Calculated properties

rev-vdW-DF2 gives HfI4 adsorbed on clean cubic TaN(100) (distorted) (molecular adsorption, coverage 0.65 nm⁻²) (remark: distant slab atoms move, so it may depend on the cell's size; the thin slab distorts; the surface is metastable, as it has a lower form) a min. d(Hf–N), adsorbate Hf to surface N of 2.02 Å.